At the r2SCAN with the coupling to phonons level, LaCu₂Ga₅ [Immm] shows a Sommerfeld coefficient γ in r2SCAN, with any correction for spin-orbit coupling of 6.97 mJ/(mol K²).